* zirconia (ZrO2) (Pca21), point defect Rh_Zr: DFT-HSE06 (remark: a further charge may be stable) lowest stable charge -5 e
* MgZn7Se8 (F-43m), interstitial Pt, an ordered alloy: DFT-HSE06 (remark: a lower state may be missing; this method missed its lab check) lowest stable charge 0.00 e
* A-lanthanum oxide, point defect Pd_i: DD-RSH-CAM (remark: a further charge may be stable; a lower state may be missing; this method missed its lab check) lowest stable charge -2 e
* cubic Sc2O3 (Ia-3), interstitial Ti: r2SCAN with HSE06 band edges (remark: a lower state may be missing; a charge may not be stable) lowest stable charge -2 e
* Al7BN8 (Cm), point defect Cl_i, alloy with an ordered atomic arrangement: DD-RSH-CAM (remark: a lower state may be missing; the carriers may be the host's own; a charge may not be stable; a further charge may be stable; this method missed its lab check) lowest stable charge -3 e
* sellaite (magnesium fluoride), point defect Pt_i: r2SCAN with HSE06 band edges (remark: a further charge may be stable; a lower state may be missing) lowest stable charge -2 e
* rhombohedral LaAlO3 (R-3c), interstitial Au: DD-RSH-CAM (remark: a further charge may be stable; a lower state may be missing; the guest may have taken a host atom's site; this method missed its lab check) lowest stable charge -1 e
* Mg3CdTe4 (P-43m), interstitial Si, an ordered alloy: DD-RSH-CAM (remark: a lower state may be missing; a further charge may be stable; this method missed its lab check) lowest stable charge -2 e
* ZnTe (F-43m), interstitial Ag: DD-RSH-CAM (remark: a lower state may be missing; the guest may have taken a host atom's site; this method missed its lab check) lowest stable charge -1 e
* MgZnO2 (Pmc21), interstitial Ar, an ordered alloy: DFT-HSE06 (remark: the carriers may be the host's own; a lower state may be missing; this method missed its lab check) lowest stable charge 0.00 e
* BiSbTe3 (P2/m), point defect Ga_Bi, alloy with an ordered atomic arrangement: DFT-HSE06 (remark: a further charge may be stable; a charge may not be stable; a lower state may be missing; this method missed its lab check) lowest stable charge -2 e
* rhombohedral YOF (R-3m), Cd on Y's site: DFT-HSE06 (remark: a charge may not be stable; the carriers may be the host's own; a further charge may be stable; not checked against measurements) lowest stable charge -4 e
* 2H-molybdenum diselenide (P63/mmc), point defect Ir_Mo: DD-RSH-CAM (remark: a charge may not be stable; a lower state may be missing; a further charge may be stable) lowest stable charge -1 e
* cadmium telluride (CdTe), point defect Re_Cd: DD-RSH-CAM (remark: a further charge may be stable) lowest stable charge 0.00 e
* Pb2ZrTiO6 (R3m), interstitial Pt: DD-RSH-CAM (remark: a lower state may be missing; a further charge may be stable; this method missed its lab check) lowest stable charge 0.00 e
* Ga7AlAs8 (F-43m), point defect Nb_Ga, ordered compound, not a random alloy, Wyckoff site 4a, 4 × As at d_avg = 2.46 Å: r2SCAN with HSE06 band edges lowest stable charge 0.00 e